Computed values

DFT-PBEsol gives CsKPtCl3Br3 (space group R3m) an atomic volume of 30 Å3/atom.